| Formula | Case | Functional | Electronic density of states near the Fermi level (within about 0.4 eV) [states/eV per atom] |
|---|---|---|---|
| CsCl-type RuTi | - | DFT (LDA) | 0.300 |
| epsilon-Ti₂N | point defect C_{N}, 1 in 8 | DFT-PBEsol | 0.516 |